DFT results

Task: estimate the r2SCAN+rVV10 result for a C atom (in C5H7O2; bonded to O and 2 C; one of 2 alike) of reacted acetylacetone (enol) (split into C5H7O2 (on Zr) and H (on O)) on hydroxylated (001) face of monoclinic-phase ZrO2 bearing 7.5 bridging OH groups per square nanometer (coverage 0.93 per nm²) (remark: other products may be lower).
Answer: interatomic distance between bonded C and O atoms 1.26 Å, shortest C–C bond length 1.41 Å, longest C–C bond length 1.51 Å and perpendicular height above the outermost heavy atom of the adsorbate-free substrate 3.1 Å

Q: What does HSE06 on r2SCAN geometries give for 3C-SiC (space group F-43m) doped with 1.5×10²¹ cm⁻³ V occupying 3.12% of the C sites (periodic array of neutral dopants, at the undoped r2SCAN lattice, site symmetry 3m, no spin-orbit coupling) (remark: not checked against measurements; the valence band edge is ill-defined)?
A: The calculated lowest majority-spin in-gap impurity band centre, E − E_VBM is 0.35 eV, the calculated bottom of the lowest-lying majority-spin impurity band within the bandgap, relative to the VBM is 0.18 eV, the calculated upper band edge of the lowest majority-channel dopant band within the bandgap, referenced to the VBM is 0.50 eV, the lowest in-gap impurity-band filling (majority spin) is 100 %, the PDOS weight on V of the lowest majority-spin in-gap impurity state is 46 % and the V-neighbor weight of the lowest impurity band in the majority-spin gap is 18 %.

Q: What does PBEsol on HSE06 geometries give for an indium-for-gallium substitution adjacent to a magnesium-for-gallium substitution (In_{Ga}–Mg_{Ga}) in wurtzite GaN (space group P63mc, hexagonal) (charge 0, spin 1/2, about C1 symmetry, nucleus: Ga with 4 N at 1.91 to 1.96 Å, 1.91 Å from the atom with the most spin, the 3rd highest in isotropic coupling's size of 3 such) (remark: may not be the lowest state of this charge; the cell is far too small for this state; not a gapped ground state in this method; sensitive to the k-mesh)?
A: The ⁶⁹Ga quadrupole coupling constant is -9.17 MHz and the integrated spin magnetization in the atom's Voronoi volume is 0.000 electrons.

Q: What does HSE06 ΔSCF give for an Al atom (bonded to 5 O at 1.74 to 2.06 Å; 3.5 Å from the defect's centre; 2.1 Å into the amorphous Al2O3 from the interface) at an O vacancy with added S (charge +4; 1.3 Å into the amorphous In3GaZn2O8 from the interface) in a stack of amorphous Al2O3 on amorphous In3GaZn2O8 (remark: atoms' shifts narrowly missed their lab check; one small model of the interface; includes a wider rearrangement of the stack; atoms move off their sites; the passivant doesn't stay bonded at the defect; the frozen core made Al's shifts 12% off in test molecules)?
A: The Al 2p XPS peak shift toward higher binding energy from the average position inside the amorphous Al2O3 before the defect is introduced is 1.80 eV.

Q: What does BEEF-vdW on rescaled rev-vdW-DF2 geometries give for subsurface N_i in NiAl(100) (Al termination) (1.5 N atoms/nm², most stable site up to 2.15 Å deep) (remark: the same calculation in rev-vdW-DF2 missed its lab check on pure metals)?
A: The relative energy vs. surface N is 2.13 eV.

Task: estimate the PBEsol result for N-doped tetragonal (P42/nmc) ZrO2 with N on 3.12% of anion sites and charge-compensating O vacancies on 1.56% of O sites (clamped to the polar phase's (001) plane at 0% biaxial strain, in its own lowest orientation, Zr32O61N2 cell) (remark: the same calculation in r2SCAN+rVV10 missed its lab check).
Answer: relative energy (polar Pca2_1 film = 0) 21.4 meV per formula unit

Q: What does HSE06 give for O vacancy close to the Ge(111)/GeO2 interface (2.3 Å into the amorphous GeO2 from interface 1, at a site bonded to 2 Ge) (remark: one site in one model; shallow levels aren't counted)?
A: The stable charge state throughout the Ge band gap is 0.00 e.

Task: estimate the RPBE on r2SCAN+rVV10 geometries result for a shorted capacitor of polar (Pca21) HfO2 (001) between Ti-ended TiN(111) electrodes (8 cation planes thick, rock-salt TiN strained to fit the film, abrupt single-domain model, polarization counted from cubic fluorite, with 1/2 O added and 1/2 H added for each outermost cation at its top interface, at the top electrode) (remark: the same calculation in r2SCAN+rVV10 missed its lab check; includes any change in the interface's bonding).
Answer: Φ_n(P away from electrode) − Φ_n(P toward electrode) -0.05 eV

Q: What does PBEsol on HSE06 geometries give for a cadmium-for-silicon substitution (Cd_{Si}) in beta-Si3N4 (charge -1, spin 1/2, about Cs symmetry, nucleus: Cd with 4 N at 2.04 to 2.14 Å, part of the defect, 2.14 Å from the atom with the most spin)?
A: The integrated spin magnetization in the atom's Voronoi volume is 0.011 electrons.

Q: What does LAK on r2SCAN geometries give for an O atom (neighbours In at 2.09 Å (which has 6 O), In at 2.12 Å (6 O), In at 2.19 Å (5 O); 3.82 Å from the defect) at interstitial H (charge -1; as H on metal; nearest metals In at 1.9 Å, In at 2.1 Å, In at 2.9 Å, In at 3.3 Å and In at 3.4 Å) in In2O3 in the amorphous phase (remark: such values missed their lab check; a learned potential made the glass; usually not the lowest form at this charge)?
A: The C_Q (e²qQ/h) of ¹⁷O is 3.53 MHz and the asymmetry η_Q of the quadrupole coupling tensor is 0.59.

Task: estimate the transition-state theory on RPBE result for an individual Re atom on the (111) surface of Al (remark: the same calculation in r2SCAN+rVV10 missed its lab check on barriers; the adatom is metastable, as it's lower once it enters or rearranges the surface; functionals disagree on its spin; the prefactor is assumed, and may be tenfold off).
Answer: exchange rate per path with a surface atom at 25 °C 1.9e+11 s⁻¹

Q: What does rev-vdW-DF2 give for the band of the umbrella of CH3 bonded to N (2 modes per cell) at the reacting site after the step Si-H* + Mo(NtBu)2(NMe2)2 → Si-Mo(NtBu)2(NMe2)* + HNMe2 on H-passivated Si(100)-2×1 surface made up of H–Si–Si–H dimers (1.2 nm² cell) (remark: the product may have lower forms)?
A: The intensity-weighted centroid of the harmonic frequencies is 1382 cm⁻¹.

Task: estimate the r2SCAN result for the substitutional-interstitial Mn-B pair (Mn on the Cu site) in Cu (space group Fm-3m, cubic) (108-site supercell, 4.07 Å apart, sharing 1 host neighbour, B beside 6 Cu) (remark: not checked against measurements; the lone B has another site of nearly the same energy).
Answer: pair binding energy (positive when binding is favorable) -0.009 eV

Task: estimate the r2SCAN result for an O atom (bonded to 2 In and 1 Zn; to 2 In and 2 Zn without the defect; 2.44 Å from the defect) at an O vacancy (charge +2; the missing O was bonded to 2 In and 2 Zn; nearest metals Zn at 1.9 Å, In at 1.9 Å, Zn at 2.0 Å, In at 2.5 Å and Zn at 3.0 Å) in amorphous In-Zn-O with In:Zn = 1:2 (remark: such values missed their lab check; a learned potential made the glass).
Answer: C_Q (e²qQ/h) of ¹⁷O 4.02 MHz and asymmetry η_Q of the quadrupole coupling tensor 0.35

Task: estimate the HISS result for an O vacancy with added F near the interface of orthorhombic Hf0.5Zr0.5O2(100) on amorphous SiO2 (3.0 Å into the orthorhombic Hf0.5Zr0.5O2 from interface 1) (remark: one site in one model; a nearby site is lower; a lower state of another sort isn't counted; not checked against measurements).
Answer: passivation reaction energy with F2 molecules as atom reservoir (exothermic if negative), Fermi level at midgap of orthorhombic Hf0.5Zr0.5O2 -4.87 eV and passivation reaction energy (negative if exothermic) from HF, releasing 1/2 H2 (Fermi level at mid-gap of orthorhombic Hf0.5Zr0.5O2) -1.83 eV

Q: What does PBEsol give for the band of the symmetric Si-C stretch of CH3 bonded to Si (mixed with the symmetric Si-O stretch of O bonded to two Si; one mode per cell) at the reacting site before the step O-SiMe3* + AlMe2(OiPr) → O-AlMe(OiPr)* + SiMe4 (earlier: SiMe3(NMe2) binds at O-H and loses NMe2 as HNMe2) on hydroxylated α-cristobalite SiO2(101) (single silanols, 4.9 OH/nm²) (1.6 nm² cell) (remark: not checked against measurements; less sure, as it couples to atoms that were held; rough, from few k-points)?
A: The per-cell infrared absorption intensity summed over x and y in the surface plane is 2.1 km/mol.

Task: estimate the RPBE result for interstitial H transport along the Σ5 (210)[001] symmetric tilt grain boundary of CsCl-prototype RuAl (remark: not checked against measurements).
Answer: migration barrier along [001] 0.26 eV, migration barrier along [1-20] 0.69 eV, minimum migration barrier over directions, relative to the bulk value 0.07 eV and migration barrier in the easiest direction minus the bulk's, plus the segregation energy -0.33 eV

Task: estimate the rev-vdW-DF2 result for W(110) with subsurface interstitial N (the most weakly bound atom of an adsorbed layer of 10.5 N atoms/nm² (6 per cell), with the others left on the surface, most stable site 2.15 to 4.3 Å deep).
Answer: N vibrational frequency (lowest of three modes, frozen lattice) 417 cm⁻¹, N local vibrational mode (LVM) frequency, middle of three, host frozen 433 cm⁻¹ and highest of the three N normal-mode frequencies in a rigid host 846 cm⁻¹

Task: estimate the HSE06 on r2SCAN geometries result for a Ga atom (bonded to 4 O; 3.89 Å from the defect) at an O vacancy (charge 0; the missing O was bonded to 4 Zn; nearest metals Zn at 1.7 Å, Zn at 1.8 Å, Zn at 2.0 Å, Zn at 3.1 Å and Zn at 3.3 Å) in amorphous Ga-Zn-O with Ga:Zn = 1:2 (remark: such values missed their lab check; a learned potential made the glass).
Answer: ⁷¹Ga quadrupolar coupling constant C_Q 20.6 MHz

Task: estimate the r2SCAN+rVV10 result for the reaction Ti(NMe2)4 → Ti(NMe2)3* + NMe2* (dissociative adsorption) on clean (110) surface of InAs (1.57 nm² cell).
Answer: length of the newly formed Ti-As bond in the product 2.63 Å and length of the newly formed N-In bond in the product 2.11 Å

Task: estimate the HSE06 + one-dimensional multiphonon theory result for a fluorine-for-oxygen substitution adjacent to hydrogen at an interstitial site (F_{O}–H_{i}) in ordered Hf0.5Zr0.5O2 (space group Pc, monoclinic) (on the O site with 1 Hf + 2 Zr neighbours at a mean 2.11 Å, net spin 1 μB at charge +1 and 0 μB at charge 0, in a metastable form at charge 0) (remark: one charge is never the lowest (negative U); from an extrapolated curve; other routes probably dominate; such values missed their lab check badly, and real capture can be far faster).
Answer: direct multiphonon-emission cross section for conduction-band electron capture at 300 K, q = +1 2.2e-15 cm², direct multiphonon-emission cross section for conduction-band electron capture at 150 K, q = +1 3.6e-16 cm², direct multiphonon-emission cross section for conduction-band electron capture at 450 K, q = +1 4.4e-15 cm², C_n (300 K, direct multiphonon capture, defect charge q = +1 before capture) 1.9e-08 cm³/s and thermal activation energy of σ_n near 300 K, electron capture at q = +1 0.05 eV

Task: estimate the HSE06 result for Co on Zn's site in Zn4SeS3 (space group P-43m) (an ordered alloy) (remark: this method missed its lab check on levels).
Answer: full width at half maximum of the emission band at 300 K for hole capture at charge -1 0.30 eV

Q: What does PBEsol ΔSCF on r2SCAN+rVV10 geometries give for an F atom (bonded to 3 Mo of the surface; one of 3 alike) of reacted ClF3 (split into Cl (on Mo) and 3 × F (on Mo)) on bare Mo(110) (coverage 0.89 per nm²) (remark: not checked against measurements; other products may be lower)?
A: The ΔE_B(F 1s) + Φ(adsorbate-free surface), relative to the average over 3 F bonded to Cl in gaseous ClF3 is -3.71 eV.

Q: What does r2SCAN give for an O atom (bonded to 2 In and 2 Zn; 3.82 Å from the defect) at an O vacancy (charge +2; the missing O was bonded to 2 In, 1 Ga and 1 Zn; nearest metals Ga at 1.6 Å, Zn at 1.9 Å, In at 2.5 Å, In at 2.7 Å and In at 3.3 Å) in amorphous In-Ga-Zn oxide (In:Ga:Zn = 2:1:2) (remark: such values missed their lab check; a learned potential made the glass; includes a lasting rearrangement of the glass)?
A: The C_Q (e²qQ/h) of ¹⁷O is -3.44 MHz and the asymmetry η_Q of the quadrupole coupling tensor is 0.18.